Simulation summary

Formula; System; Functional; Remark; Result
hexagonal 4H-SiC(0001) with one OH per top-layer Si; ordered monolayer of the aminosilane C16H37NSi (O-H* + R-SiMe2(NMe2) → O-SiMe2R* + HNMe2, R = dodecyl), 3.05 molecules/nm², 1 per cell; rev-vdW-DF2; "this kind of calculation missed its lab check; on the hexagonally stacked one of this polytype's two terraces; such changes were mostly too negative; the uncoated slab has two close forms, which differ in work function; the reference surface relaxed to a lower form"; work function shift ΔΦ on coating (vacuum-level step, excluding band bending) -0.42 eV
F-terminated monoclinic HfO2(001) (7.6 bridging F/nm²); "N atom (bonded to 2 C and Hf, and to Hf of the surface; one of 2 alike) of intact adsorbed Hf(NMe2)4, θ = 0.95 nm⁻²"; r2SCAN ΔSCF on r2SCAN+rVV10 geometries; "its lab check passed, but had no case like this; one of several forms of this termination; the surface is metastable, as it has a lower form"; EB(N 1s) (adsorbate-free surface E_vac = 0, calibrated to one experimental line) 403.56 eV